Ti5Au2Si2 (space group #64) / r²SCAN / ΔE_f -0.58 eV per atom